DFT results

| Formula | Symmetry | Case | Method | Calculated widest gap near the Fermi level [eV] | Calculated gap between filled and empty levels [eV] |
|---|---|---|---|---|---|
| orthorhombic Si3Ge2Sn | No. 25 | neutral Sn antisite on the Ge site (Sn_Ge) (next to 4 Si), periodic cell with 24 atoms | HSE | 0.534 | 0.534 |